Calculated properties

formula & space group & functional & result \\
\hline
In$_2$AuLiTe$_4$ & I-42m, tetragonal & r²SCAN+rVV10 shifted to the HSE06 gap & ordinary refractive index at 589 nm 3.46; n (E ∥ c, λ = 589 nm) 3.60 \\
Sn$_3$Se & Pmm2, orthorhombic & r²SCAN+rVV10 & R at λ = 450 nm 69 %; R at λ = 550 nm 65 %; R at λ = 633 nm 62 %; R at λ = 650 nm 61 % \\